GGA-PBEsol run on monoclinic ordered Ga0.5Al0.5BN2 in Cm, monoclinic (remark: doubtful) finished: conduction-band effective mass = 0.73 mₑ